{"formula": "Ru in contact with Ge(001)", "xc": "r²SCAN", "γ_int [J/m²]": 1.02}
{"formula": "BaSnO3/KNbO3 heterojunction on a (001) LaScO3 substrate", "xc": "a dielectric-dependent hybrid + spin-orbit coupling", "valence band offset ΔE_v (positive if lower in KNbO3) [eV]": -0.608, "computed bandgap of BaSnO3 [eV]": 3.431, "computed bandgap of KNbO3 [eV]": 2.785}
{"formula": "W(110)/CoSi2(111)", "xc": "r²SCAN+rVV10", "remark": "this method failed its lab check", "work of separation (WoS) [J/m²]": 4.58, "W_adh (upper limit 2 × metal surface energy) [J/m²]": 4.58, "equilibrium wetting angle θ_eq [degrees]": 80}
{"formula": "film of NaMgAs(001) on SrTiN2(001)", "xc": "r²SCAN+rVV10 with HSE06 band edges", "valence band offset ΔE_v (positive if lower in SrTiN2) [eV]": 0.39, "conduction band offset ΔE_c (positive if lower in SrTiN2) [eV]": 0.23}
{"formula": "PrMg2(100) on GaTe(20-1)", "xc": "r²SCAN+rVV10 with HSE06 band edges", "remark": "this method failed a lab check: a barrier's change between two metals on one substrate; 4f levels left out", "n-type barrier height [eV]": 1.09, "p-type barrier height [eV]": 0.56}
{"formula": "Pd2Si in contact with diamond(111)", "xc": "r²SCAN", "γ_int [J/m²]": 3.97}
{"formula": "VRh3 in contact with Ge(001)", "xc": "r²SCAN with HSE06 band edges", "remark": "this method failed its lab check", "n-type barrier height [eV]": 0.70, "p-type barrier height [eV]": -0.04}
{"formula": "Ru3Ta on an Al2O3 substrate", "xc": "r²SCAN with HSE06 band edges", "remark": "a learned potential made the glass; doubtful", "p-type barrier height [eV]": 4.122}
{"formula": "Sb2TeSe2(0001) covered by AlAs(111)A", "xc": "r²SCAN+rVV10", "work of interfacial separation [J/m²]": 0.69, "minimum atom–atom distance between film and substrate [Å]": 2.59}
{"formula": "c-BN(110) covered by InGaP2(100) [zincblende (110)]", "xc": "r²SCAN+rVV10", "work of interfacial separation [J/m²]": 0.46, "minimum atom–atom distance between film and substrate [Å]": 1.87, "interfacial dipole [eV]": -0.23}
{"formula": "Pd3P on AlN(000-1)", "xc": "r²SCAN", "γ_int [J/m²]": 1.99}
{"formula": "Bi2O2Se(101) covered by Sn(100)", "xc": "r²SCAN+rVV10", "remark": "this method failed a lab check: work of separation", "work of interfacial separation [J/m²]": 0.57}
{"formula": "1L-SiH/1L-GaSe", "xc": "r²SCAN+rVV10 with HSE06 band edges", "remark": "this method failed a lab check: barrier for holes", "valence band offset ΔE_v (positive if lower in SiH) [eV]": -0.776}
{"formula": "C2/c Ta2O5(100) on P41212 SiO2(101)", "xc": "r²SCAN+rVV10", "minimum atom–atom distance between film and substrate [Å]": 1.62}
{"formula": "film of MgO(100) on SrCaSi(100)", "xc": "r²SCAN+rVV10 with HSE06 band edges", "valence band offset ΔE_v (positive if lower in SrCaSi) [eV]": -4.39, "conduction band offset ΔE_c (positive if lower in SrCaSi) [eV]": 1.46}
{"formula": "Si(110) covered by MnBi(10-10)", "xc": "r²SCAN+rVV10", "minimum atom–atom distance between film and substrate [Å]": 2.52, "interfacial dipole [eV]": -0.55}